DFT results

When La6Ru2RhAu (space group R3) is calculated with r2SCAN, the average interband ε₂ between 800 and 2500 nm is 34.